Calculated properties

Formula & Space group & System & measured & Method & κ_lat,c (300 K, BTE, PBEsol) [W m⁻¹ K⁻¹] \\
\hline
Bi2O2S & Pnnm & temperature: 300 & - & GGA-PBEsol & 2.62 \\
PtSnSe & P213 & temperature: 300, grain: 20 & - & GGA-PBEsol & 12.63 \\
orthorhombic Mg₄STe₃ & Pmm2 & temperature: 300 & - & GGA-PBEsol & 4.89 \\
rhombohedral La₃S₆Sc & R3̄ & temperature: 300 & - & GGA-PBEsol & 1.82 \\
orthorhombic Ga₅P₃Se₃ & Pmm2 & temperature: 300, grain: 20 & - & GGA-PBEsol & 6.47 \\
Mg2GeO4 & Fd-3m & temperature: 300, grain: 20 & - & GGA-PBEsol & 30.90 \\
wolframite-type magnesium tungstate & P2/c & temperature: 300, grain: 20 & - & GGA-PBEsol & 9.54 \\
monoclinic rubidium ditungstate (Rb₂W₂O₇) & P2₁/c & temperature: 300 & - & GGA-PBEsol & 2.15 \\
zircon lutetium orthovanadate & - & temperature: 300, grain: 20 & thermal conductivity 8 W/(m K) (single crystal, along c, undoped, approximate literature average) & GGA-PBEsol & 7.04 \\
HgBeTe2 & I-42d & temperature: 300 & - & GGA-PBEsol & 2.03 \\
Ca2GeO4 & Imma & temperature: 300 & Ca2GeO4 (cunyite, Pnma): thermal conductivity 0.03 W/(cm K) (298 K, Cr4+-doped laser crystal) & GGA-PBEsol & 6.08 \\
trigonal Al₃Ge₂O₁₄SbSr₃ & P321 & temperature: 300 & - & GGA-PBEsol & 2.53 \\
15R-ZnS & R3m & temperature: 300 & ZnS (phase not stated): thermal conductivity 0.27 W/(cm K), or 27 W/(m K) (300 K, pulse method) & GGA-PBEsol & 36.45 \\
cubic S₃SeZn₄ & P4̄3m & temperature: 300 & - & GGA-PBEsol & 20.57 \\
defect chalcopyrite HgIn₂Te₄ & - & temperature: 300 & - & GGA-PBEsol & 1.34 \\
sulvanite Cu3NbTe4 & P-43m & temperature: 300 & - & GGA-PBEsol & 5.53 \\
tetragonal HgTe₂Zn & I4̄2d & temperature: 300 & - & GGA-PBEsol & 1.73 \\
tetragonal BeO₄Zn₃ & I4̄2m & temperature: 300 & - & GGA-PBEsol & 20.48 \\
tetragonal HgRb₂SnTe₄ & I4̄2m & temperature: 300 & - & GGA-PBEsol & 0.83 \\
MgGeP2 & I-42d & temperature: 300 & - & GGA-PBEsol & 17.61 \\
trigonal Mg₂Sb₂Sr & P3̄m1 & temperature: 300 & - & GGA-PBEsol & 6.31 \\
AgAl3As2Te2 & P-4m2 & temperature: 300 & - & GGA-PBEsol & 1.41 \\
Zn3SeS2 & Cc & temperature: 300 & - & GGA-PBEsol & 18.56 \\
tetragonal perovskite lead titanate & - & temperature: 300 & thermal conductivity 2 W/(m K) (single crystal) & GGA-PBEsol & 3.24 \\